First-principles data

Calculations on FeGe2 in I4/mcm, No. 140 (at 3 GPa) with DFT-r2SCAN yield a volume change of -3.015 %.
With DFT-r2SCAN, we obtain for WAl2O6 in P-31m, No. 162 (at 7.5 GPa) a volume change of -2.599 %.
Calculations on ordered NbGa0.5Al1.5 in R-3m, No. 166 (at 6 GPa) with DFT-r2SCAN yield a volume change of -3.619 %.
With DFT-r2SCAN, we obtain for chalcopyrite ZnSiAs2 in I-42d, No. 122 (at 0.5 GPa) a volume change of -0.634 %.
Calculations on wurtzite AlP (at 1.5 GPa) with DFT-r2SCAN yield a volume change of -1.584 %.
Calculations on Mn4Ce4SiGe3 in I4mm, No. 107 (at 10 GPa) with DFT-r2SCAN yield a volume change of -8.745 %.
With DFT-r2SCAN, we obtain for TaNaN2 in R-3m, No. 166 (at 7.5 GPa) a volume change of -4.748 %.
Calculations on Au6Nb2Ta in R-3m, No. 166 (at 6 GPa) with DFT-r2SCAN yield a volume change of -2.741 %.
Calculations on skippenite (Bi2Se2Te) in R-3m, No. 166 (at 3 GPa) with r²SCAN+D3(BJ) yield a volume change of -6.745 %.
Calculations on ζ′-SnAu5 (at 5 GPa) with DFT-r2SCAN yield a volume change of -3.403 %.
Calculations on In2GaAlO6 in P-6m2 (at 20 GPa) with DFT-r2SCAN yield a volume change of -7.902 %.
With DFT-HSE06, we obtain for LuLa3O6 in P3m1, No. 156 (at 10 GPa) a volume change of -6.808 %.